Calculated properties

Q: What does DFT-r2SCAN give for tetragonal (P42/nmc) Hf0.5Zr0.5O2 with Gd on 12.5% of the cation sites and compensating vacancies on 3.12% of the O sites (clamped to the polar phase's (001) plane at +2% biaxial strain, in its own lowest orientation, one quasi-random Hf14Zr14Gd4O62 cell) (remark: not checked against measurements; the tetragonal cell is distorted, and is tetragonal only on average)?
A: The mean electronic dielectric constant is 4.71.

Q: What does PBEsol + defect scattering theory give for a Re monovacancy in Re2Al (space group I4/mmm) (remark: not checked against measurements)?
A: The isotropic average of the dilute-limit defect resistivity per at.% is 28.3 μΩ cm per at.%.

Task: estimate the RPBE result for adsorbed Mn cluster of size n = 3 on Cu(111) (lowest-lying isomer found, unreacted with the support) (remark: the same calculation in r2SCAN+rVV10 missed its lab check).
Answer: binding energy per atom relative to isolated adatoms (positive = bound) 0.18 eV, binding energy of one atom to the rest of the adsorbed cluster, relative to an isolated adatom (positive if bound) 0.50 eV and E_bind per atom, free-atom reference (positive = stable) 2.22 eV

Task: estimate the r2SCAN+rVV10 result for Co-doped polar orthorhombic Hf0.5Zr0.5O2 (Pca2₁) with Co on 6.25% of cation sites and charge-compensating vacancies on 3.12% of O sites (fully relaxed, single Hf15Zr15Co2O62 SQS).
Answer: average effective coordination number of O 3.4 and mean bond length at O sites 2.128 angstrom

Task: estimate the HISS result for an O vacancy holding two H in amorphous Ga-Zn oxide (Ga:Zn = 1:5) (EF = E_CBM, μ referenced to ½O2 and ½H2) (remark: a learned potential made the glass; not checked against measurements).
Answer: SD of E_form over sites (charge state +2) 0.36 eV and SD of E_form over sites (charge state 0) 0.69 eV

Task: estimate the ωB97X-D3(BJ) result for gaseous RuCpEt(CO) (name: carbonyl(cyclopentadienyl)(ethyl)ruthenium).
Answer: Ru Hirshfeld charge 0.29 e, charge on the Cp moiety from Hirshfeld population analysis -0.07 e, Hirshfeld charge on the ethyl group -0.09 e and net Hirshfeld charge on coordinated CO -0.13 e

Q: What does RPBE on rev-vdW-DF2 geometries give for one Mo atom on free-standing monolayer 1H-TaS2 with O in place of one S of the upper face (remark: the same calculation in r2SCAN+rVV10 missed its lab check)?
A: The −ΔE_ads at the most stable site, relative to the free atom is 4.62 eV, the transition-state energy for penetration relative to the free atom is -1.82 eV, the relative energy of the deepest site (zero: adatom on pristine sheet) is -0.77 eV and the saddle-point energy for permeation through the sheet, relative to an adatom on the pristine sheet is 2.03 eV.

Q: What does r2SCAN+rVV10//rev-vdW-DF2 give for the reaction NH2NH* → NH2* + NH* on Ru(0001) (remark: not checked against measurements)?
A: The reaction energy for separately adsorbed reactants and products is -1.72 eV.

Q: What does B2GP-PLYP-D3(BJ)//ωB97X-D3(BJ) give for cleavage of the B(OH)2–Cl bond in gas-phase BCl(OH)2 (remark: not checked against measurements)?
A: The bond strength (BDE, 0 K) is 5.13 eV.

Q: What does RPBE give for Ni on Ir's site in IrAl (space group Pm-3m) (remark: it's magnetic in only some functionals)?
A: The local magnetic moment of the Ni defect atom, positive when parallel to the cell's total moment is 0.00 μ_B.

Task: estimate the RPBE//r2SCAN+rVV10 result for the removal of one surface atom as Al(g) on Al(110) slab, initially bare, with S surface coverage of 2.2 atoms per square nanometre (0.90 nm² supercell) (remark: not checked against measurements; an upper bound).
Answer: minimum removal energy over the sites sampled, any ligands coming from the surface 3.10 eV

Q: What does r2SCAN+rVV10 give for the reaction C5H7O2* + H2O → Hacac + OH* at a full inhibitor layer of acetylacetone (enol) (bound by Hacac + NH2* → C5H7O2* + NH3; 3.4 per nm²) on amorphous Si3N4 with 4.3 NH2 and 4.3 NH per 100 Å² of surface (surface cell area 1.16 nm²) (remark: this method missed its lab check on layers' densities and losses; a higher saddle may lie on the way; its edge-sharing tetrahedra may be unusually reactive; one patch of a glass that a learned potential made; the slab has a lower form)?
A: The surface reaction barrier starting from the adsorbed state is 0.90 eV and the energy of the transition state with respect to the separated reactants is 0.50 eV.

Task: estimate the DFT-r2SCAN result for Ta (space group Im-3m) (tensile axis ∥ [110], all other σij = 0).
Answer: strain energy at 1% tensile strain 1.0 meV per atom, strain energy at 2.5% tensile strain 6.4 meV per atom, strain energy at 5% tensile strain 24.7 meV per atom and strain energy at 7.5% tensile strain 52.2 meV per atom

Q: What does r2SCAN+rVV10 give for the Si interstitial in GeAsSe (space group Pnna) (remark: the spin is unsure; a lower state may be missing)?
A: The N_unpaired (q = +4) is 0.0, the N_unpaired (q = +2) is 0.0, the N_unpaired (q = +1) is 1 and the local magnetic moment on the Si atom in charge state +1, within its PAW sphere is -0.01 μ_B.

Q: What does harmonic transition-state theory on rev-vdW-DF2 give for the reaction Mo(PF3)6* → Mo(PF3)5* + PF3* on Si-terminated Mo3Si(110) (remark: this method missed its lab check on barriers)?
A: The log10 of the forward rate constant in s⁻¹ at 200 °C is -0.6, the log10 of the forward rate constant in s⁻¹ at 300 °C is 1.9, the log10 of the forward rate constant in s⁻¹ at 400 °C is 3.6 and the log10 of the reaction probability per incident gas molecule at 300 °C is -12.7.

Task: estimate the r2SCAN+rVV10 result for an unsupported (10-10) nanosheet of 3 cation layers taken from the wurtzite polymorph of AlN (P6_3mc) (zero adsorbate coverage) (remark: the same calculation in HSE06 missed its lab check; it may have no barrier to the lower form; only metastable; the k-mesh can miss a band edge).
Answer: average bulk-referenced IP of the two surfaces 6.33 eV

Q: What does HSE06 on r2SCAN geometries give for an O atom (bonded to 2 In, 1 Ga and 1 Zn; 2.89 Å from the defect) at an O vacancy holding one H (charge +1; as H on metal; the missing O was bonded to 2 In, 1 Ga and 1 Zn; nearest metals In at 2.0 Å, Zn at 2.2 Å, In at 2.8 Å, Ga at 3.3 Å and Ga at 3.5 Å) in amorphous InGaZnO4 (cooled at 270 K/ps) (remark: such values missed their lab check; a learned potential made the glass; includes a lasting rearrangement of the glass; the sign means little, as η is near 1)?
A: The ¹⁷O QCC (C_Q) is 3.02 MHz.

Q: What does r2SCAN on r2SCAN+rVV10 geometries give for the reaction Si-O + HF → Si-F + H-O of one molecule with one Si-O bond in glassy SiO2 (lowest identified by screening such bonds) (remark: the same calculation in r2SCAN+rVV10 missed its lab check on reaction energies; a learned potential made the glass)?
A: The overall reaction energy from the free gas molecule and guest-free glass to the product (negative if downhill) is -1.06 eV.

Q: What does DFT-HSE06 give for wurtzite Ga0.75Sc0.25N with Lu on 12.5% of the cation sites (stress-free, one quasi-random Ga30Sc12Lu6N48 cell) (remark: not checked against measurements)?
A: The cell parameter a is 3.353 angstrom and the c-axis lattice parameter is 5.198 angstrom.

Q: What does ωB97M-V//PBE0-D3(BJ) give for the gas-phase reaction BiH2(OMe) → BiH + MeOH (remark: not checked against measurements; spin-orbit coupling is treated only roughly)?
A: The enthalpy of reaction at 298 K is -0.2 kJ mol⁻¹, the reaction Gibbs energy, ΔrG, at T = 298 K and p = 1 bar is -40 kJ mol⁻¹, the reaction Gibbs energy, ΔrG, at T = 500 K and p = 1 bar is -67 kJ mol⁻¹ and the reaction Gibbs energy, ΔrG, at T = 700 K and p = 1 bar is -94 kJ mol⁻¹.

Q: What does ωB97X-D3(BJ) give for the gas-phase ligand exchange ScCl3 + AlI3 → ScCl2I + AlClI2?
A: The r(Sc–I) for the bond formed in the first product is 2.61 angstrom, the Mayer bond order of the new Sc-I bond in the first product is 1.16 and the charge on Sc in the first product from Hirshfeld population analysis is 0.62 e.

Task: estimate the DFT-r2SCAN result for Ca and Zr co-doped wurtzite AlN (8.33% and 8.33% of cation sites, respectively) ((0001) film, 0% biaxial strain, one Al40Ca4Zr4N48 SQS) (remark: not checked against measurements).
Answer: cell parameter a 3.211 angstrom and c-axis lattice parameter 5.057 angstrom

Q: What does r2SCAN+rVV10 give for a hexagonal wurtzite GaN(0001) slab between the N-terminated (111) surfaces of two HfN electrodes shorted together (single-domain film of 8 cation layers, sharp interfaces, rocksalt HfN electrodes strained to the film lattice) (remark: the same calculation in HSE06 missed its lab check; an electrode reconstructed; sensitive to the k-mesh; a band edge is near the Fermi level in r2SCAN+rVV10, so carriers may spill into the film; in GaN, electron barriers came out too high and hole barriers too low)?
A: The electron SBH at the interface on the tail side of the polarization vector is 0.03 eV, the electron SBH at the interface on the head side of the polarization vector is 0.41 eV, the EF − EV at the interface that the polarisation points away from is 2.28 eV and the depth of the valence-band maximum below the electrode Fermi level (P toward the interface) is 1.90 eV.

Task: estimate the r2SCAN+rVV10 result for the Cu interstitial in cubic AlSb (remark: this charge state isn't settled).
Answer: Q_Bader(Cu), q = +1 -0.14 e

Task: estimate the HSE06 on r2SCAN geometries result for an O atom (bonded to 2 In, 1 Ga and 1 Zn at 1.88 to 2.24 Å) in a-In–Ga–Zn–O with cation ratio In:Ga:Zn = 4:2:3 (defect-free, melt-quenched sample 6) (remark: such values missed their lab check; a learned potential made the glass).
Answer: ¹⁷O QCC (C_Q) 2.66 MHz

Task: estimate the HSE06-D3(BJ)//r2SCAN+rVV10 result for the reaction Si-H* + Zr(NMe2)4 → Si-Zr(NMe2)3* + HNMe2 (ligand exchange on a hydrogen-ended surface) on Si0.5Ge0.5(100)-(2×1), with one H on each dimer atom (1.22 nm² cell) (remark: not checked against measurements; one random arrangement of the alloy).
Answer: reactant adsorption energy (negative if bound) -0.83 eV, reaction energy from separated reactants to separated products -0.55 eV, energy of reaction from isolated reactants to adsorbed products, before any product desorbs -0.83 eV and desorption energy of the gaseous product 0.28 eV

Task: estimate the r2SCAN on r2SCAN+rVV10 geometries result for the 8-cation-layer unsupported (010) slab of polar Pmn2_1 HfO2 (Miller indices referred to a 3.4 × 5.1 × 3.8 Å cell, clean surface) (remark: not checked against measurements).
Answer: bulk energy difference ΔE, parent phase minus monoclinic (P21/c) phase 125.0 meV per cation

Task: estimate the scalar-relativistic r2SCAN result for a two-atom system of uncharged F and Hf in free space (unrestricted formalism, lowest electronic state obtained).
Answer: number of excess majority-spin electrons at a distance of 0.5 Å 1, number of excess majority-spin electrons at a distance of 0.6 Å 1, number of excess majority-spin electrons at a distance of 0.7 Å 1, number of excess majority-spin electrons at a distance of 0.9 Å 3, number of excess majority-spin electrons at a distance of 1 Å 1 and number of excess majority-spin electrons at a distance of 1.1 Å 1

Q: What does scalar-relativistic Hartree-Fock give for a two-atom system of uncharged Cl and Nb in free space (most stable electronic state found, E = 0 for the dissociated atoms) (remark: not checked against measurements)?
A: The interaction potential at an internuclear distance of 1.2 Å is 53.74 eV, the interaction potential at an internuclear distance of 1.3 Å is 35.38 eV, the interaction potential at an internuclear distance of 1.4 Å is 23.00 eV, the interaction potential at an internuclear distance of 1.5 Å is 14.52 eV, the interaction potential at an internuclear distance of 1.6 Å is 8.578 eV and the interaction potential at an internuclear distance of 1.8 Å is 1.467 eV.

Task: estimate the DFT-r2SCAN result for Sn-doped InAs (F-43m, 2.8×10²⁰ cm⁻³, 1.56% of In sites substituted) (non-SOC calculation, ordered array of charge-neutral dopants, undoped r2SCAN+rVV10 cell parameters) (remark: the same calculation in HSE06 missed its lab check).
Answer: calculated band gap change of the undoped host at the same electron concentration in a jellium background -0.004 eV

Task: estimate the ωB97M-V//ωB97X-D3(BJ) result for the gas-phase dissociation Sn(NHMe)(NEtMe)⁺ → Sn(NHMe) + NEtMe⁺ (rearranged) (remark: not checked against measurements).
Answer: dissociation energy (T = 0 K) 0.64 eV

Task: estimate the r2SCAN-D4//ωB97X-D3(BJ) result for the gas-phase dissociative electron attachment e⁻ + LaCl2(OMe) → LaCl(OMe)⁻ + Cl (remark: not checked against measurements).
Answer: thermochemical onset at 0 K 4.58 eV